Simulation summary

Within HSE06, an N-vacancy–2H complex near the interface of an Al2O3 overlayer on GaN(0001) (6.2 Å into the GaN from interface 2, the N face, (000-1), of GaN against Al2O3) (remark: one site in one model; not checked against measurements) is found to have a binding energy (positive if bound) relative to 2 separate atoms of interstitial H 5.1 Å into the GaN (Fermi level at mid-gap of GaN) of 1.27 eV and a binding energy (positive if bound) relative to 2 separate atoms of interstitial H 5.1 Å into the GaN (Fermi level at the CBM of GaN) of 2.83 eV.